When Pca2₁ HfO2 with 6.25% Gd on cation sites, compensated by vacancies on 1.56% of O sites (film orientation (001), biaxial strain -1%, alloy model: one Hf30Gd2O63 SQS, domain state: single, tensor axes: 1 = long axis, 3 = P direction from the fluorite reference) is calculated with r2SCAN (remark: not checked against measurements), the effective piezoelectric coefficient d33,f of a clamped film along the film normal is -2.51 pm/V.
When ZrO2 (polar orthorhombic, Pca2_1) co-doped with Al on 12.5% and Ti on 6.25% of cation sites, with charge-compensating vacancies on 3.12% of the O sublattice (unstressed, one Zr26Al4Ti2O62 special quasi-random structure, single-domain, long axis labelled 1, positive 3 along the polarization relative to the fluorite parent phase) is calculated with PBEsol (remark: not checked against measurements), the d33,f of a substrate-clamped film along the c axis is -6.39 pm/V.
When polar orthorhombic (Pca21) HfO2 with Ba on 3.12% of the cation sites and compensating vacancies on 1.56% of the O sites ((001) film at 0% biaxial strain, one quasi-random Hf31BaO63 cell, single domain, axis 1 the long one and 3 along the polarization as counted from fluorite) is calculated with r2SCAN (remark: not checked against measurements), the effective piezoelectric coefficient d33,f of a clamped film along the film normal is -3.37 pm/V.
When Sc-doped wurtzite GaN with Sc on 25% of cation sites ((0001)-oriented film at -1% biaxial strain, single Ga36Sc12N48 special quasirandom structure, monodomain) is calculated with r2SCAN (remark: the same calculation in r2SCAN+rVV10 missed its lab check), the effective piezoelectric coefficient d33,f of a clamped film along the film normal is 3.98 pm/V.
We ran r²SCAN+rVV10 on Pca2₁ Hf0.5Zr0.5O2 with 12.5% Sc on cation sites, compensated by vacancies on 3.12% of O sites (film orientation (111), biaxial strain 0%, alloy model: one Hf14Zr14Sc4O62 SQS, domain state: single, tensor axes: 1 = long axis, 3 = P direction from the fluorite reference) (remark: not checked against measurements; functionals disagree widely) and found that its effective piezoelectric coefficient d33,f of a clamped film along the film normal is 1.74 pm/V.
We ran LDA on Pca2₁ ZrO2 with 6.25% Sc on cation sites, compensated by vacancies on 1.56% of O sites (film orientation (111), biaxial strain +3%, alloy model: one Zr30Sc2O63 SQS, domain state: single, tensor axes: 1 = long axis, 3 = P direction from the fluorite reference) (remark: not checked against measurements) and found that its effective piezoelectric coefficient d33,f of a clamped film along the film normal is 14.02 pm/V.
When wurtzite ZnO with Mg on 50% of the cation sites ((0001) film at -1% biaxial strain, one quasi-random Zn24Mg24O48 cell, single domain) is calculated with r²SCAN+rVV10 (remark: this method missed its lab check), the effective piezoelectric coefficient d33,f of a clamped film along the film normal is 6.58 pm/V.
When polar orthorhombic (Pca21) ZrO2 with Ce on 6.25% of the cation sites (film orientation (111), biaxial strain +1%, alloy model: one Zr30Ce2O64 SQS, domain state: single, tensor axes: 1 = long axis, 3 = P direction from the fluorite reference) is calculated with PBEsol (remark: not checked against measurements), the effective piezoelectric coefficient d33,f of a clamped film along the film normal is -2.01 pm/V.
We ran r2SCAN on polar orthorhombic (Pca21) Hf0.5Zr0.5O2 with C on 12.5% of the cation sites (stress-free, one quasi-random Hf14Zr14C4O64 cell, single domain, axis 1 the long one and 3 along the polarization as counted from fluorite) (remark: not checked against measurements; functionals disagree widely) and found that its d33,f of a substrate-clamped film along the c axis is -1.12 pm/V.
When B-doped wurtzite Al0.67Sc0.33N with B on 8.33% of cation sites ((0001)-oriented film at +1% biaxial strain, single Al28Sc16B4N48 special quasirandom structure, monodomain) is calculated with PBEsol (remark: the same calculation in r2SCAN+rVV10 missed its lab check), the effective piezoelectric coefficient d33,f of a clamped film along the film normal is 18.43 pm/V.
We ran r²SCAN+rVV10 on polar orthorhombic (Pca21) Hf0.5Zr0.5O2 with Ti on 6.25% of the cation sites (film orientation (111), biaxial strain +2%, alloy model: one Hf15Zr15Ti2O64 SQS, domain state: single, tensor axes: 1 = long axis, 3 = P direction from the fluorite reference) (remark: not checked against measurements) and found that its effective piezoelectric coefficient d33,f of a clamped film along the film normal is -1.45 pm/V.
We ran PBEsol on wurtzite AlN alloyed with Ca and Hf at 16.7% and 16.7% of the cation sites, respectively ((0001)-oriented film at 0% biaxial strain, single Al32Ca8Hf8N48 special quasirandom structure, monodomain) (remark: the same calculation in r2SCAN+rVV10 missed its lab check) and found that its effective piezoelectric coefficient d33,f of a clamped film along the film normal is 9.04 pm/V.